Computed values

Within HSE06 ΔSCF on r2SCAN geometries, an O atom (neighbours Ga at 1.86 Å (which has 4 O), Ga at 1.88 Å (4 O), Zn at 1.98 Å (4 O); 2.56 Å from the defect) at interstitial H (charge -1; as H on metal; nearest metals Ga at 1.6 Å, Ga at 2.1 Å, Zn at 3.3 Å, In at 3.3 Å and Ga at 3.3 Å) in amorphous InGaZnO₄ (remark: not checked against measurements; a learned potential made the glass; usually not the lowest form at this charge; without the cell's charged background, about 0.2 eV higher per unit of positive charge) is found to have a XPS chemical shift ΔEb of the O 1s level relative to its mean in the defect-free film of -0.26 eV.